DFT (r2SCAN) predicts that Th2N2Te (I4/mmm) has a strongest infrared line of 362 cm-1, a strongest infrared line's intensity of 6288 km/mol, a total infrared intensity of 8548 km/mol and a highest polar longitudinal frequency of 612 cm-1. HSE06 with spin–orbit coupling gives holes in Mg2SnSiAs4 (I-4) a highest power factor over relaxation time (300 K) of 10 ×10¹⁰ W/(m K² s), a highest power factor over relaxation time (600 K) of 33 ×10¹⁰ W/(m K² s) and a highest power factor over relaxation time (900 K) of 55 ×10¹⁰ W/(m K² s).